At the hybrid DFT (HSE06) level, rhombohedral Zr₅Ga₂C₃ (#166) shows a mean atomic volume of 16.1 Å3/atom. According to rev-vdW-DF2, LiPS (P21/m) has a mean atomic volume of 18.5 Å3/atom.